Computed values

- a-InGaZnO4 (cooling rate 270 K/ps), O atom (bonded to 2 In and 1 Ga at 1.86 to 2.26 Å), defect-free, melt-quenched sample 5: LAK on r2SCAN geometries (remark: such values missed their lab check; a learned potential made the glass) nuclear quadrupole coupling constant C_Q of ¹⁷O 5.04 MHz